First-principles data

c-BP, hydrogen atom occupying a phosphorus lattice site, -1 charge state, spin 1/2, H relaxed off-center by r²SCAN → on-site force constant of H (softest direction) 2.5 eV/Å², on-site force constant of H (intermediate direction) 2.8 eV/Å², on-site force constant of H (stiffest direction) 22.1 eV/Å²